Crystal, Space group, Theory, Energy separation ΔE to the next valence band [eV]
Li2Ba2CeS5, C2/m, r2SCAN meta-GGA, 0.00
NaInHfF6, P-31c, r2SCAN meta-GGA, 0.05
BaAg6O4, Pnna, r2SCAN meta-GGA, 0.00
C12H2AgBr2N4, P-1, r2SCAN+rVV10, 0.46